Simulation summary

With SCAN0, we obtain for cinnabar (HgS) (+1.6% isotropic strain within the (11-20) plane) a calculated min. direct gap of 3.261 eV. In experiments on unstrained HgS (P3121), the band gap is 2.1 eV (red form).
Calculations on B2NP [I-42d] with SOGGA11 yield a calculated min. direct gap of 2.120 eV.